Simulation summary

Formula & Symmetry & System & Theory & Remark & Result \\
\hline
CrMn$_3$Mo$_2$ & R$\bar{3}$m, no. 166 & - & DFT-PBEsol & - & density of states within about 0.4 eV of the Fermi energy 1.330 states/eV per atom \\
As$_2$Cr$_3$Hf$_3$P & P$\bar{6}$, no. 174 & - & DFT-HSE06 & - & density of states within about 0.4 eV of the Fermi energy 0.458 states/eV per atom; E$_{mix}$ (ref. HfCrP and HfCrAs, both P$\bar{6}$2m) 18.12 meV per atom \\
Y3IrRhPtZn3 & P3 & Pd substituting for Rh, 1 in 6 & DFT-r2SCAN & - & density of states within about 0.4 eV of the Fermi energy 0.530 states/eV per atom \\
CaSn$_2$ & R$\bar{3}$m, no. 166 & point defect $\mathrm{In_{Sn}}$ (6-fold site), 25% In doping & DFT-r2SCAN & - & density of states within about 0.4 eV of the Fermi energy 0.352 states/eV per atom \\
HfPdSi & P21/m & Ga substituting for Si (next to 4 Hf and 5 Pd), 1 in 12 & BEEF-vdW & - & density of states within about 0.4 eV of the Fermi energy 0.330 states/eV per atom \\
CaCu$_2$O$_3$ & Pmmn, no. 59 & point defect $\mathrm{Sc_{Cu}}$, 25% Sc doping & DFT-r2SCAN & doubtful & density of states within about 0.4 eV of the Fermi energy 0.243 states/eV per atom \\
Al$_3$Cu$_2$ & P$\bar{3}$m1, no. 164 & point defect $\mathrm{Mg_{Al}}$ (11-fold site), 1/18 substitution & DFT-PBEsol & - & density of states within about 0.4 eV of the Fermi energy 0.268 states/eV per atom \\
CN$_2$Ta$_2$W & P3m1, no. 156 & - & r2SCAN+rVV10 & - & density of states within about 0.4 eV of the Fermi energy 0.101 states/eV per atom \\
TiPdNi4 & F-43m & neutral Ti vacancy, 24-atom cell & HSE12 & - & density of states within about 0.4 eV of the Fermi energy 0.543 states/eV per atom \\
Sr2Pd3 & C2/c & Ba substituting for Sr, 1 in 12 & DFT-PBEsol & - & density of states within about 0.4 eV of the Fermi energy 0.319 states/eV per atom \\
Pt5PdSe12 & C2/m & - & TASK & - & density of states within about 0.4 eV of the Fermi energy 0.134 states/eV per atom \\
Ba$_2$LaPd$_4$Sn$_3$ & P$\bar{4}$m2, no. 115 & neutral point defect $\mathrm{V_{Pd}}$ (site 2 of 3), periodic cell with 30 atoms & DFT-PBEsol & - & density of states within about 0.4 eV of the Fermi energy 0.639 states/eV per atom \\
MoPt3 & Pmmm & - & DFT-HSE06 & - & density of states within about 0.4 eV of the Fermi energy 0.543 states/eV per atom \\
C$_5$Ta$_4$Ti & R$\bar{3}$m, no. 166 & point defect $\mathrm{Hf_{Ta}}$ (site 2 of 2), 1/16 substitution & N12 & - & density of states within about 0.4 eV of the Fermi energy 0.312 states/eV per atom \\
Zr4InC2S & P-6m2 & neutral C vacancy, 32-atom cell & r2SCAN+SOC & - & density of states within about 0.4 eV of the Fermi energy 0.360 states/eV per atom \\
Ag2GeTe3 & Cm & neutral Te-on-Ge antisite, 30-atom cell & MS-PBEl & - & density of states within about 0.4 eV of the Fermi energy 0.198 states/eV per atom \\
Pd5Ni7 & Cmmm & - & DFT-PBEsol & - & density of states within about 0.4 eV of the Fermi energy 1.488 states/eV per atom; spin polarisation in the vicinity of the Fermi level -59.68 %; largest single-site spin moment (m$_{max}$) 0.796 μB \\
Sn6Te7S2 & P1 & - & r2SCAN+rVV10 & - & density of states within about 0.4 eV of the Fermi energy 0.425 states/eV per atom; E$_{mix}$ (ref. Sn$_2$Te$_3$ and Sn$_2$S$_3$, both R$\bar{3}$m) 24.61 meV per atom \\
Pd9Te16N2 & C2/m & close pair & HISS & - & density of states within about 0.4 eV of the Fermi energy 0.345 states/eV per atom \\
Al$_4$Pt$_2$RhRu & P4mm, no. 99 & point defect $\mathrm{Au_{Ru}}$, 1/4 substitution & BLYP & - & density of states within about 0.4 eV of the Fermi energy 0.349 states/eV per atom \\
Al$_2$C$_3$Ti$_5$ & R$\bar{3}$m, no. 166 & - & N12 & - & density of states within about 0.4 eV of the Fermi energy 0.379 states/eV per atom \\
IrOSc$_3$ & Cmcm, no. 63 & point defect $\mathrm{Se_{O}}$, 1/6 substitution & DFT-PBEsol & - & density of states within about 0.4 eV of the Fermi energy 0.744 states/eV per atom \\
Ag$_2$AuSn & P4/mmm, no. 123 & point defect $\mathrm{In_{Ag}}$, 1/16 substitution & r2SCAN-L & - & density of states within about 0.4 eV of the Fermi energy 0.312 states/eV per atom \\
Ta2N & P-31m & Ga substituting for Ta, 5.56% Ga & DFT-PBEsol & - & density of states within about 0.4 eV of the Fermi energy 0.342 states/eV per atom \\
C40 TiSi2 & P6222 & Ta substituting for Ti, 16.7% Ta & DFT-r2SCAN & - & density of states within about 0.4 eV of the Fermi energy 0.338 states/eV per atom \\
Au5In & P4/mmm & Ga substituting for In, 1 in 4 & DFT-HSE06 & - & density of states within about 0.4 eV of the Fermi energy 0.279 states/eV per atom \\
La2Pt4ZnGa3 & P-4m2 & neutral Ga vacancy (5-fold site), 30-atom cell & DFT-HSE06 & - & density of states within about 0.4 eV of the Fermi energy 0.525 states/eV per atom \\
Ni$_8$Sc$_3$Sn & Cm, no. 8 & neutral point defect $\mathrm{V_{Ni}}$ (site 1 of 4), periodic cell with 36 atoms & DFT-r2SCAN & - & density of states within about 0.4 eV of the Fermi energy 0.831 states/eV per atom \\
B$_2$Rh$_3$Sc & P6/mmm, no. 191 & neutral point defect $\mathrm{V_{Sc}}$, periodic cell with 36 atoms & DFT-PBEsol & - & density of states within about 0.4 eV of the Fermi energy 0.408 states/eV per atom \\
IrMg$_6$Zn & I4/mmm, no. 139 & point defect $\mathrm{Pt_{Ir}}$, 20% Pt doping & TM & - & density of states within about 0.4 eV of the Fermi energy 0.317 states/eV per atom \\
Li$_3$Nb$_4$O$_{12}$Sr & Im$\bar{3}$, no. 204 & point defect $\mathrm{S_{O}}$, 1/24 substitution & vdW-DF-cx & - & density of states within about 0.4 eV of the Fermi energy 0.160 states/eV per atom \\
AuGaMg$_2$Sr & I4mm, no. 107 & neutral point defect $\mathrm{Mg_{Ga}}$, periodic cell with 25 atoms & DFT-r2SCAN & - & density of states within about 0.4 eV of the Fermi energy 0.520 states/eV per atom \\